Simulation summary

- anatase-type TiO₂ containing 1 oxygen vacancy and 2 Ti-site Sc for every 24 formula units, most stable configuration found, fully relaxed cell, orthorhombic Pmm2, parent anatase axes with a ≤ b: GGA-PBEsol (remark: not checked against measurements) lattice parameter a 3.776 Å, b lattice parameter 3.784 Å, lattice parameter c 9.672 Å, formula unit volume Vfu 34.56 Å^3
- wurtzite Al₀.₈₃Sc₀.₁₇N alloyed with Ga at 8.33% of the cation sites, zero pressure, one Al₃₆Sc₈Ga₄N₄₈ SQS: r²SCAN+rVV10 lattice parameter a 3.184 Å, lattice constant c 5.023 Å